Calculated properties

Within MEAM (force field), Cr3Fe (space group R-3m) is found to have a volume of 11.9 Å³/atom.

Within LDA+U, Ca7CuPt2O12 (space group C2) is found to have a largest spin moment on one atom of 0.577 μB.

Arsenic on the silicon site (3-fold site) in Hf3Cu4Si4 (space group C2/m) (site fraction 1/12) was studied in PET-OMAD-S (machine-learned potential), where its substitution energy equals 0.43 eV.

Ba2Cu3BiO6 (101) (space group P4/mmm) (3.7 Å slab) was studied in HSE06 (remark: doubtful: it includes the strain energy of another functional's geometry), where its surface energy equals 0.78 J/m2.